amorphous SiBCN containing 8 atomic percent hydrogen (modeled as Si$_{28}$B$_{24}$N$_{54}$C$_8$H$_{10}$), reaction Si-C + NH3 → Si-NH2 + H-C of one molecule with one Si-C bond, at one 1.88 Å bond picked as typical, with the attacked Si bonded to 3 N and 1 C, and the leaving C to 1 B and 3 Si at angles of 77°, 99° and 115° to the bond
functional: r2SCAN on r2SCAN+rVV10 geometries
remark: not checked against measurements; the glass is a bond-switching model; other bonds change too; this glass's gap and easiest reactions may be those of defects; counted from a lower form of the glass
energy of the pre-reaction complex relative to the gas-phase molecule and the bare glass: -0.63 eV

hydrogenated amorphous silicon carbide (SiC:H) with 42% H (modelled as Si40C44H60), reaction Si-H + HF → Si-F + H2 of one molecule with one Si-H bond, at one 1.49 Å bond picked for a low transition state, with the attacked Si bonded to H at 1.49, C at 1.86, C at 1.90 and C at 1.92 Å, and the leaving H to 1 Si
functional: rev-vdW-DF2 on r2SCAN+rVV10 geometries
remark: not checked against measurements; the glass is a bond-switching model
energy of the pre-reaction complex relative to the gas-phase molecule and the bare glass: -0.35 eV

amorphous Si$_{52}$N$_{56}$H$_{16}$ (a model of Si-rich SiN:H at 13 at.% H concentration), reaction Si-N + NH3 → Si-NH2 + H-N of one molecule with one Si-N bond, at one 1.78 Å bond picked as typical, with the attacked Si bonded to 3 N and 1 Si, and the leaving N to 3 Si at angles of 116° and 122° to the bond
functional: r2SCAN on r2SCAN+rVV10 geometries
remark: not checked against measurements; the glass is a bond-switching model
energy of the pre-reaction complex relative to the gas-phase molecule and the bare glass: -0.36 eV

a-SiOₓ (x = 1.5, Si$_{44}$O$_{66}$ model), reaction Si-O + H2O → Si-OH + H-O of one molecule with one Si-O bond, at one 1.6 Å bond picked as typical, with the attacked Si bonded to 4 O, and the leaving O to 2 Si at an angle of 156° to the bond
functional: r2SCAN on r2SCAN+rVV10 geometries
remark: not checked against measurements; the glass is a bond-switching model
energy of the pre-reaction complex relative to the gas-phase molecule and the bare glass: 0.21 eV

glassy Si$_3$N$_4$, reaction Si-N + H2S → Si-SH + H-N of one molecule with one Si-N bond, at one 1.82 Å bond picked for a low transition state, with the attacked Si bonded to 4 N, and the leaving N to 3 Si at angles of 90° and 134° to the bond
functional: rev-vdW-DF2 on r2SCAN+rVV10 geometries
remark: not checked against measurements; a learned potential made the glass; other bonds change too; the molecule is no longer intact at the start
energy of the pre-reaction complex relative to the gas-phase molecule and the bare glass: 2.89 eV

amorphous SiOCN containing 11 atomic percent hydrogen (modeled as Si$_{40}$O$_{40}$N$_{18}$C$_{10}$H$_{14}$), reaction Si-N + HCl → Si-Cl + H-N of one molecule with one Si-N bond, at one 1.72 Å bond picked for a low transition state, with the attacked Si bonded to 1 O and 3 N, and the leaving N to 1 H and 2 Si at angles of 116° and 116° to the bond
functional: r2SCAN on r2SCAN+rVV10 geometries
remark: not checked against measurements; the glass is a bond-switching model
energy of the pre-reaction complex relative to the gas-phase molecule and the bare glass: -0.29 eV

amorphous organosilicate dielectric (SiCOH) averaging 0.67 methyl groups per silicon atom (simulated as Si$_{27}$C$_{18}$O$_{45}$H$_{54}$), reaction Si-O + HF → Si-F + H-O of one molecule with one Si-O bond, at one 1.63 Å bond picked as typical, with the attacked Si bonded to 3 O and 1 C, and the leaving O to 2 Si at an angle of 145° to the bond
functional: r2SCAN on r2SCAN+rVV10 geometries
remark: not checked against measurements; the glass is a bond-switching model
energy of the pre-reaction complex relative to the gas-phase molecule and the bare glass: -0.29 eV

amorphous SiN:H containing 20 at.% hydrogen (modeled as Si$_{44}$N$_{62}$H$_{26}$), reaction Si-N + HF → Si-F + H-N of one molecule with one Si-N bond, at one 1.76 Å bond picked as typical, with the attacked Si bonded to 4 N, and the leaving N to 1 H and 2 Si at angles of 103° and 121° to the bond
functional: rev-vdW-DF2 on r2SCAN+rVV10 geometries
remark: not checked against measurements; the glass is a bond-switching model
energy of the pre-reaction complex relative to the gas-phase molecule and the bare glass: -0.03 eV

P-doped silica glass (PSG, atomic P/Si = 1/8, Si$_{32}$P$_4$O$_{74}$ supercell), reaction P-O + HCl → P-Cl + H-O of one molecule with one P-O bond, at one 1.56 Å bond picked as typical, with the attacked P bonded to 4 O, and the leaving O to 1 P and 1 Si at an angle of 144° to the bond
functional: r2SCAN on r2SCAN+rVV10 geometries
remark: not checked against measurements; the glass is a bond-switching model
energy of the pre-reaction complex relative to the gas-phase molecule and the bare glass: -0.22 eV

hydrogenated amorphous SiCN with 39 atomic percent hydrogen (simulated as Si$_{36}$N$_{22}$C$_{28}$H$_{54}$), reaction Si-H + HCl → Si-Cl + H2 of one molecule with one Si-H bond, at one 1.5 Å bond picked for a low transition state, with the attacked Si bonded to 1 H, 2 N and 1 C, and the leaving H to 1 Si
functional: rev-vdW-DF2 on r2SCAN+rVV10 geometries
remark: not checked against measurements; the glass is a bond-switching model
energy of the pre-reaction complex relative to the gas-phase molecule and the bare glass: 0.35 eV

glassy HfSiO$_4$, reaction Hf-O + NH3 → Hf-NH2 + H-O of one molecule with one Hf-O bond, at one 1.97 Å bond picked for a low transition state and for a low product, with the attacked Hf bonded to 6 O, and the leaving O to 2 Hf at an angle of 107° to the bond
functional: rev-vdW-DF2 on r2SCAN+rVV10 geometries
remark: not checked against measurements; a learned potential made the glass; other bonds change too; the search is unsure in glasses with a metal
energy of the pre-reaction complex relative to the gas-phase molecule and the bare glass: -1.51 eV

SiO$_2$ (amorphous, Si:OH = 6:1, model formula Si$_{36}$O$_{75}$H$_6$), reaction Si-OH + HCl → Si-Cl + H2O of one molecule with one Si-OH bond, at one 1.62 Å bond picked as typical, with the attacked Si bonded to 4 O, and the leaving O to 1 H and 1 Si at an angle of 122° to the bond
functional: PBE0-D3(BJ) on r2SCAN+rVV10 geometries
remark: not checked against measurements; the glass is a bond-switching model
energy of the pre-reaction complex relative to the gas-phase molecule and the bare glass: -0.35 eV

Si$_{42}$C$_{10}$O$_{64}$ model of amorphous silicon oxycarbide containing 9 at.% carbon and no hydrogen, reaction Si-C + HF → Si-F + H-C of one molecule with one Si-C bond, at one 1.89 Å bond picked as typical, with the attacked Si bonded to 3 O and 1 C, and the leaving C to 4 Si at angles of 107°, 114° and 117° to the bond
functional: r2SCAN+rVV10
remark: not checked against measurements; the glass is a bond-switching model
energy of the pre-reaction complex relative to the gas-phase molecule and the bare glass: -0.45 eV

glassy Al$_2$SiO$_5$, reaction Al-O + H2O → Al-OH + H-O of one molecule with one Al-O bond, at one 1.8 Å bond picked as typical, with the attacked Al bonded to 4 O, and the leaving O to 3 Al at angles of 123° and 127° to the bond
functional: PBE0-D3(BJ) on r2SCAN+rVV10 geometries
remark: not checked against measurements; a learned potential made the glass; other bonds change too; the search is unsure in glasses with a metal
energy of the pre-reaction complex relative to the gas-phase molecule and the bare glass: 0.76 eV

amorphous Ta2O5, reaction Ta-O + H2 → Ta-H + H-O of one molecule with one Ta-O bond, at one 2.05 Å bond picked as typical, with the attacked Ta bonded to 6 O, and the leaving O to 3 Ta at angles of 108° and 124° to the bond
functional: r2SCAN on r2SCAN+rVV10 geometries
remark: not checked against measurements; a learned potential made the glass; the search is unsure in glasses with a metal
energy of the pre-reaction complex relative to the gas-phase molecule and the bare glass: 0.67 eV

glassy Hf$_2$Si$_2$O$_5$N$_2$, reaction Si-O + HF → Si-F + H-O of one molecule with one Si-O bond, at one 1.59 Å bond picked as typical, with the attacked Si bonded to 2 O and 2 N, and the leaving O to 1 Si and 1 Hf at an angle of 171° to the bond
functional: r2SCAN on r2SCAN+rVV10 geometries
remark: not checked against measurements; a learned potential made the glass; other bonds change too; the search is unsure in glasses with a metal
energy of the pre-reaction complex relative to the gas-phase molecule and the bare glass: -0.71 eV

glassy SiO$_2$, reaction Si-O + CH3OH → Si-OCH3 + H-O of one molecule with one Si-O bond, at one 1.64 Å bond picked for a low transition state, with the attacked Si bonded to 4 O, and the leaving O to 2 Si at an angle of 128° to the bond
functional: PBE0-D3(BJ) on r2SCAN+rVV10 geometries
remark: not checked against measurements; a learned potential made the glass
energy of the pre-reaction complex relative to the gas-phase molecule and the bare glass: -0.25 eV

amorphous organosilicate dielectric (SiCOH) containing one -CH3 group per silicon atom (simulated as Si$_{22}$C$_{22}$O$_{33}$H$_{66}$), reaction Si-O + H2 → Si-H + H-O of one molecule with one Si-O bond, at one 1.64 Å bond picked for a low transition state, with the attacked Si bonded to 2 O and 2 C, and the leaving O to 2 Si at an angle of 137° to the bond
functional: PBE0-D3(BJ) on r2SCAN+rVV10 geometries
remark: not checked against measurements; the glass is a bond-switching model
energy of the pre-reaction complex relative to the gas-phase molecule and the bare glass: -0.02 eV

fluorinated silica glass (SiOF) at 7 at.% F (simulated as Si$_{36}$F$_8$O$_{68}$), reaction Si-O + HF → Si-F + H-O of one molecule with one Si-O bond, at one 1.62 Å bond picked as typical, with the attacked Si bonded to 4 O, and the leaving O to 2 Si at an angle of 150° to the bond
functional: r2SCAN+rVV10
remark: not checked against measurements; the glass is a bond-switching model
energy of the pre-reaction complex relative to the gas-phase molecule and the bare glass: -0.37 eV

borophosphosilicate glass with a 3:2:14 molar ratio of boron to phosphorus to silicon (model composition Si$_{28}$B$_6$P$_4$O$_{75}$), reaction Si-O + HF → Si-F + H-O of one molecule with one Si-O bond, at one 1.63 Å bond picked for a low transition state, with the attacked Si bonded to 4 O, and the leaving O to 2 Si at an angle of 126° to the bond
functional: PBE0-D3(BJ) on r2SCAN+rVV10 geometries
remark: not checked against measurements; the glass is a bond-switching model
energy of the pre-reaction complex relative to the gas-phase molecule and the bare glass: -0.17 eV

glassy Si$_4$O$_5$N$_2$, reaction Si-N + NH3 → Si-NH2 + H-N of one molecule with one Si-N bond, at one 1.76 Å bond picked as typical, with the attacked Si bonded to 3 O and 1 N, and the leaving N to 3 Si at angles of 111° and 119° to the bond
functional: rev-vdW-DF2 on r2SCAN+rVV10 geometries
remark: not checked against measurements; a learned potential made the glass
energy of the pre-reaction complex relative to the gas-phase molecule and the bare glass: 0.06 eV

amorphous SiOₓ with x = 1.75 (modelled as Si40O70), reaction Si-Si + H2O → Si-OH + H-Si of one molecule with one Si-Si bond, at one 2.29 Å bond picked for a low transition state and as typical, with the attacked Si bonded to 3 O and 1 Si, and the leaving Si to 3 O and 1 Si at angles of 100°, 109° and 120° to the bond
functional: rev-vdW-DF2 on r2SCAN+rVV10 geometries
remark: not checked against measurements; the glass is a bond-switching model
energy of the pre-reaction complex relative to the gas-phase molecule and the bare glass: 0.36 eV

amorphous Al2O3, reaction Al-O + H2O → Al-OH + H-O of one molecule with one Al-O bond, at one 1.79 Å bond picked as typical, with the attacked Al bonded to 4 O, and the leaving O to 3 Al at angles of 125° and 134° to the bond
functional: r2SCAN on r2SCAN+rVV10 geometries
remark: not checked against measurements; a learned potential made the glass; other bonds change too; the search is unsure in glasses with a metal
energy of the pre-reaction complex relative to the gas-phase molecule and the bare glass: 0.35 eV

amorphous ZrO2, reaction Zr-O + H2O → Zr-OH + H-O of one molecule with one Zr-O bond, at one 2.01 Å bond picked for a low transition state, with the attacked Zr bonded to 7 O, and the leaving O to 2 Zr at an angle of 150° to the bond
functional: PBE0-D3(BJ) on r2SCAN+rVV10 geometries
remark: not checked against measurements; a learned potential made the glass; other bonds change too; the search is unsure in glasses with a metal
energy of the pre-reaction complex relative to the gas-phase molecule and the bare glass: -0.35 eV

hydrogenated amorphous SiCN with 21 atomic percent hydrogen (simulated as Si$_{46}$N$_{32}$C$_{26}$H$_{28}$), reaction Si-H + H2O → Si-OH + H2 of one molecule with one Si-H bond, at one 1.48 Å bond picked as typical, with the attacked Si bonded to 1 H, 1 N and 2 C, and the leaving H to 1 Si
functional: PBE0-D3(BJ) on r2SCAN+rVV10 geometries
remark: not checked against measurements; the glass is a bond-switching model; this glass's gap and easiest reactions may be those of defects
energy of the pre-reaction complex relative to the gas-phase molecule and the bare glass: -0.49 eV

glassy Ta$_3$N$_5$, reaction Ta-N + H2O → Ta-OH + H-N of one molecule with one Ta-N bond, at one 1.93 Å bond picked for a low transition state and for a low product, with the attacked Ta bonded to 6 N, and the leaving N to 2 Ta at an angle of 145° to the bond
functional: rev-vdW-DF2 on r2SCAN+rVV10 geometries
remark: not checked against measurements; a learned potential made the glass; other bonds change too; the search is unsure in glasses with a metal
energy of the pre-reaction complex relative to the gas-phase molecule and the bare glass: -0.28 eV

amorphous organosilicate dielectric (SiCOH) with a CH$_2$ bridge fraction of 0.25 (model composition Si$_{32}$C$_{16}$O$_{48}$H$_{32}$), reaction Si-O + HF → Si-F + H-O of one molecule with one Si-O bond, at one 1.62 Å bond picked as typical, with the attacked Si bonded to 4 O, and the leaving O to 2 Si at an angle of 144° to the bond
functional: r2SCAN on r2SCAN+rVV10 geometries
remark: not checked against measurements; the glass is a bond-switching model
energy of the pre-reaction complex relative to the gas-phase molecule and the bare glass: -0.40 eV

amorphous organosilicate dielectric (SiCOH) averaging 0.33 methyl groups per silicon atom (simulated as Si$_{30}$C$_{10}$O$_{55}$H$_{30}$), reaction Si-O + HF → Si-F + H-O of one molecule with one Si-O bond, at one 1.62 Å bond picked as typical, with the attacked Si bonded to 4 O, and the leaving O to 2 Si at an angle of 132° to the bond
functional: PBE0-D3(BJ) on r2SCAN+rVV10 geometries
remark: not checked against measurements; the glass is a bond-switching model
energy of the pre-reaction complex relative to the gas-phase molecule and the bare glass: -0.39 eV

glassy Zr$_2$Al$_2$O$_7$, reaction Al-O + NH3 → Al-NH2 + H-O of one molecule with one Al-O bond, at one 1.83 Å bond picked for a low transition state, with the attacked Al bonded to 5 O, and the leaving O to 2 Al and 1 Zr at angles of 111° and 127° to the bond
functional: PBE0-D3(BJ) on r2SCAN+rVV10 geometries
remark: not checked against measurements; a learned potential made the glass; the search is unsure in glasses with a metal
energy of the pre-reaction complex relative to the gas-phase molecule and the bare glass: -0.43 eV

amorphous Al3O3N, reaction Al-N + H2O → Al-OH + H-N of one molecule with one Al-N bond, at one 1.78 Å bond picked as typical, with the attacked Al bonded to 2 O and 2 N, and the leaving N to 4 Al at angles of 94°, 110° and 116° to the bond
functional: r2SCAN+rVV10
remark: not checked against measurements; a learned potential made the glass; other bonds change too; the search is unsure in glasses with a metal
energy of the pre-reaction complex relative to the gas-phase molecule and the bare glass: 0.34 eV

glassy La$_2$Si$_2$O$_7$, reaction La-O + H2O → La-OH + H-O of one molecule with one La-O bond, at one 2.16 Å bond picked for a low transition state, with the attacked La bonded to 6 O, and the leaving O to 3 La at angles of 127° and 138° to the bond
functional: rev-vdW-DF2 on r2SCAN+rVV10 geometries
remark: not checked against measurements; a learned potential made the glass; other bonds change too; the search is unsure in glasses with a metal
energy of the pre-reaction complex relative to the gas-phase molecule and the bare glass: -1.19 eV

glassy Na$_2$Si$_2$O$_5$, reaction Si-O + H2O → Si-OH + H-O of one molecule with one Si-O bond, at one 1.63 Å bond picked as typical, with the attacked Si bonded to 4 O, and the leaving O to 2 Si and 1 Na at angles of 117° and 122° to the bond
functional: PBE0-D3(BJ) on r2SCAN+rVV10 geometries
remark: not checked against measurements; a learned potential made the glass; other bonds change too; the search is unsure in glasses with a metal
energy of the pre-reaction complex relative to the gas-phase molecule and the bare glass: -0.89 eV